Calculated properties

Boltzmann equation in PET-MAD, on a structure that the potential relaxed and DFT didn't predicts that NaAlSi2S6 [P212121, No. 19] (temperature: 300) has a mean frequency-normalised phonon linewidth at room temperature from MLIP-based Boltzmann transport of 10.5 %.
Boltzmann equation in PET-OMat, on a structure that the potential relaxed and DFT didn't predicts that AgNdTe2 [Pnma] (temperature: 300) has a mean frequency-normalised phonon linewidth at room temperature from MLIP-based Boltzmann transport of 14.5 %.
Boltzmann equation in PET-MAD, on a structure that the potential relaxed and DFT didn't predicts that CsZnVO4 [Pna21, No. 33] (temperature: 300) has a mean frequency-normalised phonon linewidth at room temperature from MLIP-based Boltzmann transport of 14.7 %.